{"formula": "NbMoN2", "sg": "P-3m1", "xc": "PET-OMat-S (machine-learned potential)", "GH [GPa]": 192.5, "Young's modulus E in the Hill approximation [GPa]": 481.0, "second-order elastic constant C11 [GPa]": 492.2, "second-order elastic constant C12 [GPa]": 201.6, "second-order elastic constant C13 [GPa]": 203.6, "second-order elastic constant C33 [GPa]": 713.6}
{"formula": "B2AlSb3", "sg": "Imm2", "xc": "DFT (PBEsol)", "GH [GPa]": 54.21, "Young's modulus E in the Hill approximation [GPa]": 133.3, "isotropic Poisson ratio (VRH)": 0.229, "HV (empirical estimate) [GPa]": 8.185, "aggregate compressional wave velocity VP [km/s]": 5.360, "transverse sound velocity vt of the polycrystalline aggregate [km/s]": 3.176}
{"formula": "Mo6RuNi", "sg": "Pm-3", "xc": "PET-OMat-S (machine-learned potential)", "GH [GPa]": 92.86, "Young's modulus E in the Hill approximation [GPa]": 248.1, "second-order elastic constant C11 [GPa]": 399.7, "second-order elastic constant C12 [GPa]": 177.7, "second-order elastic constant C44 [GPa]": 82.41}
{"formula": "Ti2VCN2", "sg": "P3m1", "xc": "PET-OMAD-S (machine-learned potential)", "GH [GPa]": 166.7, "Young's modulus E in the Hill approximation [GPa]": 416.4, "second-order elastic constant C11 [GPa]": 492.6, "second-order elastic constant C12 [GPa]": 157.3, "second-order elastic constant C13 [GPa]": 185.3, "second-order elastic constant C33 [GPa]": 447.8}
{"formula": "ZrTa3C4", "sg": "Pmmm", "xc": "PET-OMat-S (machine-learned potential)", "GH [GPa]": 184.8, "Young's modulus E in the Hill approximation [GPa]": 456.3}
{"formula": "cubic barium silicide", "xc": "r2SCAN meta-GGA", "GH [GPa]": 38.72, "Young's modulus E in the Hill approximation [GPa]": 94.76, "second-order elastic constant C11 [GPa]": 94.82, "second-order elastic constant C12 [GPa]": 38.37, "second-order elastic constant C44 [GPa]": 47.85}
{"formula": "La2AgGaSb4", "sg": "P-4m2", "xc": "PET-OMAD-S (machine-learned potential)", "remark": "doubtful: it relaxed to a cell whose proportions differ from the given one's by over 8%", "GH [GPa]": 16.03, "Young's modulus E in the Hill approximation [GPa]": 44.10, "second-order elastic constant C11 [GPa]": 82.83, "second-order elastic constant C12 [GPa]": 57.96, "second-order elastic constant C13 [GPa]": 45.95, "second-order elastic constant C33 [GPa]": 70.50}
{"formula": "Ga3Al2InN3P3", "sg": "P31m", "xc": "DFT (PBE)", "GH [GPa]": 54.49, "Young's modulus E in the Hill approximation [GPa]": 139.2, "second-order elastic constant C11 [GPa]": 177.9, "second-order elastic constant C12 [GPa]": 72.26, "second-order elastic constant C13 [GPa]": 54.49, "second-order elastic constant C33 [GPa]": 217.5}